Computed values

amorphous In-Ga-Zn-O (In:Ga:Zn = 10:1:1), O atom (bonded to 1 In, 1 Ga and 1 Zn; 2.76 Å from the defect) at interstitial H (charge +1; as a hydroxyl; nearest metals In at 2.7 Å, In at 2.7 Å, In at 2.7 Å, In at 3.2 Å and In at 3.2 Å) by HSE06 on r2SCAN geometries (remark: such values missed their lab check; a learned potential made the glass; the structure isn't a minimum in HSE06) => quadrupole coupling C_Q of ¹⁷O -4.51 MHz
amorphous indium gallium oxide with an atomic In:Ga ratio of 1:2, O atom (bonded to 1 In and 2 Ga at 1.83 to 2.10 Å), defect-free, melt-quenched sample 8 by DFT-r2SCAN (remark: such values missed their lab check; a learned potential made the glass) => quadrupole coupling C_Q of ¹⁷O 5.37 MHz, field-gradient asymmetry η 0.33
amorphous In-Ga-Zn-O (In:Ga:Zn = 1:4:1), O atom (bonded to 1 In, 1 Ga and 1 Zn; 3.48 Å from the defect) at an O vacancy holding one H (charge -1; as H on metal; the missing O was bonded to 3 Ga; nearest metals Ga at 1.5 Å, Ga at 2.1 Å, Ga at 2.4 Å, Ga at 3.7 Å and Ga at 3.8 Å) by LAK on r2SCAN geometries (remark: such values missed their lab check; a learned potential made the glass; metals trap two of the electrons, and in HSE06 such forms are almost never as stable as charge +1; the sign means little, as η is near 1) => quadrupole coupling C_Q of ¹⁷O -3.82 MHz
amorphous gallium zinc oxide with an atomic Ga:Zn ratio of 1:2, O atom (bonded to 4 Zn; 2.80 Å from the defect) at an O vacancy (charge 0; the missing O was bonded to 1 Ga and 3 Zn; nearest metals Zn at 1.4 Å, Zn at 1.8 Å, Zn at 1.8 Å, Ga at 3.2 Å and Zn at 3.2 Å) by LAK on r2SCAN geometries (remark: such values missed their lab check; a learned potential made the glass; includes a lasting rearrangement of the glass) => quadrupole coupling C_Q of ¹⁷O 1.43 MHz
amorphous gallium zinc oxide with an atomic Ga:Zn ratio of 1:5, O atom (bonded to 4 Zn; 2.57 Å from the defect) at an O vacancy holding two H (charge +2; as one H on metal and a hydroxyl; the missing O was bonded to 4 Zn; nearest metals Zn at 1.9 Å, Zn at 1.9 Å, Zn at 2.3 Å, Zn at 2.9 Å and Zn at 3.1 Å) by DFT-r2SCAN (remark: such values missed their lab check; a learned potential made the glass) => quadrupole coupling C_Q of ¹⁷O 2.86 MHz, field-gradient asymmetry η 0.78
amorphous In-Ga-Zn oxide (In:Ga:Zn = 2:3:1), O atom (bonded to 2 In and 2 Ga; 3.07 Å from the defect) at interstitial H (charge +1; as a hydroxyl; nearest metals Ga at 2.5 Å, In at 2.6 Å, Ga at 2.7 Å, In at 2.9 Å and Ga at 2.9 Å) by HSE06 on r2SCAN geometries (remark: such values missed their lab check; a learned potential made the glass) => quadrupole coupling C_Q of ¹⁷O 3.71 MHz
amorphous indium gallium oxide with an atomic In:Ga ratio of 1:5, O atom (bonded to 1 In and 3 Ga at 1.90 to 2.20 Å), defect-free, melt-quenched sample 7 by DFT-r2SCAN (remark: such values missed their lab check; a learned potential made the glass) => quadrupole coupling C_Q of ¹⁷O 3.14 MHz, field-gradient asymmetry η 0.09
amorphous In-Zn oxide (In:Zn = 2:1), O atom (neighbours Zn at 1.95 Å (which has 4 O), Zn at 1.99 Å (4 O), In at 2.14 Å (5 O), In at 2.52 Å (6 O); 3.9 Å from the defect) at an O vacancy (charge +2; the missing O was bonded to 4 In; nearest metals In at 2.3 Å, In at 2.4 Å, In at 2.5 Å, In at 2.8 Å and Zn at 3.4 Å) by HSE06 on r2SCAN geometries (remark: such values missed their lab check; a learned potential made the glass; the sign means little, as η is near 1) => quadrupole coupling C_Q of ¹⁷O 1.49 MHz, field-gradient asymmetry η 0.92